α-quartz SiO2 [P3221], Sn on Si's site next to interstitial H, charge -1; DFT-r2SCAN; Bader charge of Si (one atom 3.4 Å from the defect's centre): 3.21 e; Bader charge of O (one atom 3.7 Å from the defect's centre): -1.61 e; Bader charge of O (one atom 3.8 Å from the defect's centre): -1.62 e; Bader charge of O (mean over 2 atoms 4.1 Å from the defect's centre): -1.64 e; Bader charge of O (one atom 4.2 Å from the defect's centre): -1.62 e; Bader charge of O (one atom 4.4 Å from the defect's centre): -1.63 e
Si(100)-p(2×2) (clean, buckled dimers), Si atom (bonded to 2 H, and to 2 Si of the surface) of intact adsorbed SiH2, coverage 0.85 per nm²; r2SCAN on r2SCAN+rVV10 geometries; Bader charge of Si (ground state): 1.34 e; Bader charge of Si (with the core hole, counting its charge): 0.07 e; adsorbate's gain of Bader electrons with the core hole (which overstates the charge transfer): 1.50
clean Si-Co-Si trilayer-terminated CoSi2(111), surface Si atom (bonded to 3 Co and 3 Si, and to O of the adsorbate; level with the adsorbate-free surface's top heavy atom) beside reacted H2O2 (split into OH (on Si) and OH (on Co and Si)), coverage 0.91 per nm²; r2SCAN on r2SCAN+rVV10 geometries (remark: other products may be lower); Bader charge of Si (ground state): 1.17 e; Bader charge of Si (with the core hole, counting its charge): 0.37 e
a-Si3N4 surface at coverages of 4.3 nm⁻² for NH2 and 4.3 nm⁻² for NH, Si atom (in F3Si; bonded to 3 F, and to N of the surface) of reacted SiF4 (split into F3Si (on N) and F (on Si)), coverage 0.86 per nm²; r2SCAN on r2SCAN+rVV10 geometries (remark: one small patch, and a learned potential made the glass; the surface is metastable, as it has a lower form; other products may be lower); Bader charge of Si (ground state): 3.21 e; Bader charge of Si (with the core hole, counting its charge): 3.44 e; adsorbate's gain of Bader electrons with the core hole (which overstates the charge transfer): 0.41
clean (010) face of orthorhombic NiSi (Pnma, shortest axis b), surface Si atom (bonded to 4 Ni and Si, and to O of the adsorbate; level with the adsorbate-free surface's top heavy atom) beside intact adsorbed EtOH, coverage 0.89 per nm²; r2SCAN on r2SCAN+rVV10 geometries (remark: the thin slab distorts; the surface is metastable, as it has a lower form); Bader charge of Si (ground state): 0.77 e; Bader charge of Si (with the core hole, counting its charge): 0.06 e
4H-SiC, H_{i}-O_{C} associate, 4H polytype, charge +1, on the C site with 4 Si at 1.88 to 1.90 Å, atom: Si with 1 H at 1.77 Å, 3 C at 1.87 to 1.88 Å and 1 O at 1.97 Å, 1.8 Å from the defect; DFT-r2SCAN; Bader charge of Si (ground state): 2.75 e; change in the Bader charge of Si (from the perfect crystal): 0.01 e